Within r2SCAN, KCr(SeO₄)₂ (C2/m) is found to have an electron DOS mass mde of 3.4 mₑ, a Nc at 300 K of 1.6e+20 cm^-3, a CB1–CB2 separation within the CBM spin channel of 0.08 eV, an effective hole mass of 7.8 mₑ, a m*_DOS,h of 8.8 mₑ and an effective valence band density of states (300 K) of 6.5e+20 cm^-3.

C₁₈H₃₆I₂₀N₄ (P1̄) was studied in r²SCAN+rVV10, where its electron DOS mass mde equals 2.5 mₑ, its Nc at 300 K equals 9.7e+19 cm^-3, its energy separation to the next conduction band equals 0.20 eV, its effective hole mass equals 2.2 mₑ, its m*_DOS,h equals 3.8 mₑ and its effective valence band density of states (300 K) equals 1.8e+20 cm^-3.

NaCuCoF₅ (sodium copper cobalt fluoride) (P1̄) was studied in r²SCAN+U, where its electron DOS mass mde equals 8.6 mₑ, its Nc at 300 K equals 6.3e+20 cm^-3, its CB1–CB2 separation within the CBM spin channel equals 0.01 eV, its separation between the spin-up and spin-down conduction band minima equals 2.36 eV, its effective hole mass equals 4.3 mₑ and its m*_DOS,h equals 3.2 mₑ.

La2OSeF2 (R-3m) was studied in r2SCAN, where its electron DOS mass mde equals 3.4 mₑ, its Nc at 300 K equals 1.5e+20 cm^-3, its energy separation to the next conduction band equals 0.38 eV, its effective hole mass equals 1.7 mₑ, its m*_DOS,h equals 3.4 mₑ and its effective valence band density of states (300 K) equals 1.6e+20 cm^-3.

C₂H₆Br₃InSe (Pnma) was studied in r²SCAN+rVV10, where its electron DOS mass mde equals 3.0 mₑ, its Nc at 300 K equals 1.3e+20 cm^-3, its energy separation to the next conduction band equals 0.00 eV, its effective hole mass equals 2.7 mₑ, its m*_DOS,h equals 5.8 mₑ and its effective valence band density of states (300 K) equals 3.5e+20 cm^-3.

Within r2SCAN, Ce₂PoO₆ (P3̄m1) is found to have an electron DOS mass mde of 31 mₑ, a Nc at 300 K of 4.3e+21 cm^-3, an energy separation to the next conduction band of 0.04 eV, an effective hole mass of 3.7 mₑ, a m*_DOS,h of 8.0 mₑ and an effective valence band density of states (300 K) of 5.7e+20 cm^-3.

SrAl₂TiO₆ (strontium aluminum titanium oxide) (C2/c) was studied in r2SCAN, where its electron DOS mass mde equals 11 mₑ, its Nc at 300 K equals 9.7e+20 cm^-3, its energy separation to the next conduction band equals 0.00 eV, its effective hole mass equals 10 mₑ, its m*_DOS,h equals 12 mₑ and its effective valence band density of states (300 K) equals 1.1e+21 cm^-3.

AgInCr4S8 (F-43m) was studied in r2SCAN, where its electron DOS mass mde equals 0.14 mₑ, its Nc at 300 K equals 1.4e+18 cm^-3, its CB1–CB2 separation within the CBM spin channel equals 0.91 eV, its separation between the spin-up and spin-down conduction band minima equals 0.59 eV, its effective hole mass equals 4.3 mₑ and its m*_DOS,h equals 12 mₑ.